formula & space group & theory & result \\
\hline
Gd$_{2}$GeI$_{2}$ & P$\bar{3}$m1 & r²SCAN+rVV10 & energy above hull 0.0 meV/atom; cohesive energy 4.50 eV/atom; density 6.38 g/cm³; formation energy with spin-orbit coupling -1.384 eV/atom \\
LiBaPuO$_{3}$ & P2$_{1}$/m & HSE & theoretical band gap 1.6 eV \\
C$_{15}$H$_{17}$Cl$_{2}$NO & Cc & r²SCAN+rVV10 shifted to the HSE06 gap & refractive index at long wavelengths 1.71; electronic permittivity 2.94; refractive index at 589 nm 1.74; birefringence at long wavelengths 0.080; birefringence at 589 nm 0.087; Abbe number 36 \\
Ba$_{3}$AcMn$_{2}$O$_{8}$ & Amm2 & r²SCAN+U & spin polarisation of current 100 % \\